Task: estimate the r2SCAN+D3(BJ) result for monoclinic InAlTe3 [No. 11] (+2.4% shear, axes [010] and [001]).
Answer: strain-induced change in total energy 0.388 meV/atom and shear stress τ 0.148 GPa